First-principles data

Crystal  Symmetry  System  Method  Remark  Result
bare (110) surface of NiAl  -  ordered monolayer of the phosphonic acid C7H9O3P (R-PO(OH)2 → RPO3H* + ½ H2, R = benzyl), packing density 3.46 molecules/nm², 2 per supercell  rev-vdW-DF2  this kind of calculation missed its lab check; such changes were mostly too negative  change in work function on coating -1.45 eV
alpha-quartz silicon(IV) oxide  No. 154  Na_i–Ge_Si complex, net spin moment: 0 μB for charge +1, 1 μB for charge 0, metastable defect configuration for charge +1  HISS  one charge is never the lowest (negative U); one vibration describes it poorly; the carrier changes its orbital on the way; from an extrapolated curve; such barriers missed their lab check, and real ones can be far lower  Marcus capture barrier (electron capture at charge +1) 0.08 eV; Marcus capture barrier (hole capture at charge 0) 0.80 eV
saddle point for the gas-phase ReF6 + BCl3 → ReClF5 + BCl2F ligand-exchange reaction  -  doublet path, step 2 of 2  ωB97X-D3(BJ)  -  magnitude of the imaginary frequency 126 cm-1; total Hirshfeld charge on the first reactant's atoms 0.04 e; net spin population on the first reactant's atoms 0.98
Si4O5N2/Si(001)  -  Si dangling bond (backed by three Si, a model of the Pb1 centre) with Al in place of the Si near the interface, at a depth of 1.1 Å in the Si from interface 2  r2SCAN  one site in one model; a metastable level in HSE06; the same calculation in HSE06 missed its lab check  transition level above valence band of Si (+2/+1) 0.55 eV
HCl* on CsCl-structured RuSi(110), Ru/Si-terminated, precovered with 7.2 Cl nm⁻²  -  slab area 0.97 × 10⁻¹⁴ cm² per cell  rev-vdW-DF2  an adsorbed state may be short-lived  net Bader charge on the adsorbate -0.04 e; work function change on adsorption 0.10 eV; highest harmonic wavenumber of the adsorbate 2350 cm-1
initially clean α-MoO3(010) slab in which 3.1 oxygen atoms per nm² have each been exchanged for 2 F  -  periodic surface cell, 1.29 nm² in area  HSE06//r2SCAN+rVV10  the slab may be too thin  shift of the vacuum level from the unmodified surface (against the potential deep in the slab) -0.23 eV
first intermediate on the H3O⁺ acid-hydrolysis route for aqueous cleavage of the Si–O bond of Si(OH)2F–OSi(OH)3 (cluster model of SiO2)  -  1 further explicit water, etchant at 1 mol/L, associative path; at this point: adduct  B3LYP-D4/C-PCM  -  Si-O distance (bond to the leaving group) 1.631 Å
HfC  Fm-3m  in shear on (111) along [11-2], other stresses relaxed  r2SCAN  past the first instability in r2SCAN  strain energy (at 42% shear strain) 1162.8 meV/atom; strain energy (at 45.5% shear strain) 1313.4 meV/atom; strain energy (at 49% shear strain) 1464.8 meV/atom